DFT results

Within DFT (PBEsol), ZnLiAgTe2 (P3m1) (remark: doubtful: the cell is unstable against strain in DFT) is found to have a single-crystal elastic constant C11 of 38.89 GPa, a single-crystal elastic constant C12 of 22.33 GPa, a single-crystal elastic constant C13 of 13.36 GPa, a single-crystal elastic constant C33 of 53.99 GPa and a single-crystal elastic constant C44 of -13.36 GPa.

ordered CaS0.25Se0.5Te0.25 (P-4m2) was studied in DFT (PBEsol) (remark: doubtful: the cell is unstable against strain in DFT), where its single-crystal elastic constant C11 equals 33.37 GPa, its single-crystal elastic constant C12 equals 83.57 GPa, its single-crystal elastic constant C13 equals 23.08 GPa, its single-crystal elastic constant C33 equals 20.35 GPa and its single-crystal elastic constant C44 equals 1.41 GPa.

InB3AsSb3 (P3m1) was studied in PET-MAD-S 1.6 (machine-learned potential), where its single-crystal elastic constant C11 equals 157.4 GPa, its single-crystal elastic constant C12 equals 54.67 GPa, its single-crystal elastic constant C13 equals 13.79 GPa, its single-crystal elastic constant C33 equals 39.19 GPa and its single-crystal elastic constant C44 equals -7.46 GPa.

Within PET-OMAD-S (machine-learned potential), Ga3ZnLu (I4mm) is found to have a single-crystal elastic constant C11 of 73.76 GPa, a single-crystal elastic constant C12 of 90.64 GPa, a single-crystal elastic constant C13 of 55.85 GPa, a single-crystal elastic constant C33 of 128.9 GPa and a single-crystal elastic constant C44 of -3.10 GPa.

Within MACE-MPA-0 (machine-learned potential), HgPb3Se3Te (R3m) (remark: doubtful: the cell is unstable against strain in DFT) is found to have a single-crystal elastic constant C11 of -2.74 GPa, a single-crystal elastic constant C12 of 101.9 GPa, a single-crystal elastic constant C13 of 35.74 GPa, a single-crystal elastic constant C33 of 60.54 GPa and a single-crystal elastic constant C44 of -72.27 GPa.

Cu2AgMg (I-4m2) was studied in EAM (force field), where its single-crystal elastic constant C11 equals 106.8 GPa, its single-crystal elastic constant C12 equals 117.1 GPa, its single-crystal elastic constant C13 equals 92.88 GPa, its single-crystal elastic constant C33 equals 128.5 GPa and its single-crystal elastic constant C44 equals 39.45 GPa.

SnSrN2 (I-42d) was studied in DFT (PBEsol) (remark: doubtful: the cell is unstable against strain in DFT), where its single-crystal elastic constant C11 equals 225.9 GPa, its single-crystal elastic constant C12 equals 65.78 GPa, its single-crystal elastic constant C13 equals 67.84 GPa, its single-crystal elastic constant C33 equals 75.04 GPa and its single-crystal elastic constant C44 equals 48.83 GPa.

CaSeO4 (I-4) was studied in DFT (PBEsol), where its single-crystal elastic constant C11 equals 11.27 GPa, its single-crystal elastic constant C12 equals -0.43 GPa, its single-crystal elastic constant C13 equals 3.21 GPa, its single-crystal elastic constant C33 equals 6.11 GPa and its single-crystal elastic constant C44 equals 0.30 GPa.

Within PET-OMat-S (machine-learned potential), Cs2PbCl6 (P-3m1) is found to have a single-crystal elastic constant C11 of 19.29 GPa, a single-crystal elastic constant C12 of 6.46 GPa, a single-crystal elastic constant C13 of 1.78 GPa, a single-crystal elastic constant C33 of 6.99 GPa and a single-crystal elastic constant C44 of 0.07 GPa.

Within PET-MAD-S 1.6 (machine-learned potential), InB3N2As2 (P3m1) is found to have a single-crystal elastic constant C11 of -128.6 GPa, a single-crystal elastic constant C12 of 476.6 GPa, a single-crystal elastic constant C13 of 51.87 GPa, a single-crystal elastic constant C33 of 403.5 GPa and a single-crystal elastic constant C44 of 34.71 GPa.

Within MACE-MPA-0 (machine-learned potential), Pd2AgAs (Fm-3m) is found to have a single-crystal elastic constant C11 of 134.0 GPa, a single-crystal elastic constant C12 of 121.6 GPa and a single-crystal elastic constant C44 of -1.91 GPa.

Within MACE-MPA-0 (machine-learned potential), AlRh2Ta (Fm-3m) (remark: doubtful: the cell is unstable against strain in DFT) is found to have a single-crystal elastic constant C11 of 165.5 GPa, a single-crystal elastic constant C12 of 253.7 GPa and a single-crystal elastic constant C44 of 64.60 GPa.